Computed values

crystal & symmetry & theory & remark & result \\
\hline
La3Ga3Si2 & Cmcm & r²SCAN & - & plasma frequency 2.38 eV; Fermi-surface rms average of vF 2.95 ×10⁵ m/s; product of resistivity and mean free path 28.3 ×10⁻¹⁶ Ω m²; lowest free-carrier plasma energy 2.30 eV; ωp,max 2.51 eV; ρ × λ (best axis) 25.9 ×10⁻¹⁶ Ω m² \\
Sr2CdBr6 & P-3 & r2SCAN+rVV10 & - & energy separation between the two highest valence bands 0.00 eV \\
ZrFeRhSi2 & I-4m2 & r²SCAN & With all its spins parallel, the crystal lies 14 meV per spin above this order in r2SCAN, which is far less than in the model. So its spins don't follow the model, and none of these values can be relied on & mean local plus induced spin moment per Fe atom 1.79 μ_B \\
Cm2Tc2O7 & Fd-3m & r²SCAN & - & electron DOS effective mass 4.8 mₑ; conduction-band effective DOS at 300 K 2.7e+20 per cm³; energy difference from the first conduction band to the next with the same spin 0.00 eV; effective mass (holes) 3.8 mₑ; hole DOS mass mdh 3.6 mₑ; valence-band effective DOS at 300 K 1.7e+20 per cm³ \\